{"formula": "HfCr6Ga6", "sg": "Imm2", "xc": "r2SCAN", "largest local spin moment inside an integration sphere [μB]": 2.74, "energy difference E_non-AM − E_AM between the most stable non-altermagnetic and altermagnetic orders [meV per magnetic atom]": -167}
{"formula": "Nb6FePd", "sg": "I4/mmm", "xc": "r2SCAN", "largest local spin moment inside an integration sphere [μB]": 2.55}